* Na2LiN3O6(010) surface (Imm2, orthorhombic), 5.1 Å thick film: DFT-PBEsol average nearest-neighbour interatomic distance 1.527 angstrom, slab thickness between the outermost nuclei 3.276 angstrom, shortest nearest-neighbor distance 1.260 angstrom
* SnPb3Se4 (Pm-3m): DFT (LDA) highest Gamma-point phonon wavenumber of the calculated cell 101.5 cm-1
* D023 hafnium trialuminide: DFT (LDA) a-axis length 3.930 angstrom, c-axis length 16.89 angstrom, calculated density 6.609 g/cm³, average nearest-neighbour interatomic distance 2.779 angstrom, shortest nearest-neighbor distance 2.779 angstrom; vs experimental value: a = 3.98 Å (ZrAl3 type (DO23), slightly Al-rich), density 6.31 g/cm³ (X-ray)
* ordered In0.5Ga0.5P(11-20) surface (P3m1, trigonal), 6.0 Å thick film: PBEsol+D3(BJ) IP 5.50 eV
* face-centered cubic cobalt, Nb substitutional (NbCo), 1 of 27 replaced: DFT-PBE a-axis length 3.548 angstrom, average of the 12 shortest interatomic distances from the doping site 2.565 angstrom, volumetric strain based on volume per atom 2.293 %
* MoVS2Se2 (P-6m2, hexagonal), Cl atom occupying a S lattice site (Cl_S), 1 of 8 replaced: PBE+D3(BJ) net μ_spin per cell 0.002 μB, largest local spin magnetic moment μ_spin 0.000 μB
* ordered Ge0.5Si0.5O2(001) surface (P2_1/c, monoclinic), 9.4 Å thick film: DFT-PBEsol (remark: doubtful: it includes the strain energy of another functional's geometry) specific surface energy 1.76 J/m^2
* cadmium germanium nitride (CdGeN2) (P3m1, trigonal), Al atom occupying a Ge lattice site (AlGe), (0001) biaxial strain ε∥ = +1% (ordered-cell indexing), 25% Al: DFT-r2SCAN D(E) averaged from about 0.4 eV below to about 0.4 eV above EF 0.225 states/eV per atom
* Zn4TeSe3 (P-43m): PBE+D3 calculated largest energy gap near the Fermi level 1.272 eV, calculated electronic gap between occupied and empty levels 1.272 eV
* ordered Ge1.5Si1.5N4 (P-6, hexagonal), Al atom occupying a Si lattice site (AlSi), 1 of 6 replaced: DFT-PBEsol (remark: doubtful: the moment doesn't fit the electron count, so bands are partly filled on this k-mesh) net μ_spin per cell 0.852 μB, largest local spin magnetic moment μ_spin 0.132 μB
* InGaSbAs (R3m), Cd substituting for In, 1 in 7: SCAN (remark: doubtful: it includes the strain energy of another functional's geometry) substitution energy E_sub 0.38 eV
* MgSnO3 (C2/m), (001) surface, 12.0 Å film: DFT-PBEsol specific surface energy 0.90 J/m^2